rev-vdW-DF2 gives Si2H6 on the PF3-modified Mo3Si(110) slab (silicon termination, initial PF3 surface density 3.7 per nm²) (A = 1.35 nm²) (remark: the layer rearranges into a higher form than its reference, and a lower one may exist) a shortest interfacial Si–Mo bond, adsorbate Si to surface Mo of 2.63 angstrom, a shortest bond from adsorbate Si to surface Si of 2.73 angstrom, a shortest interfacial H–Mo bond, adsorbate H to surface Mo of 1.81 angstrom, a r_max(Si–H), adsorbate-internal bonds of 1.72 angstrom and a Si–Si bond length in the adsorbate of 2.37 angstrom.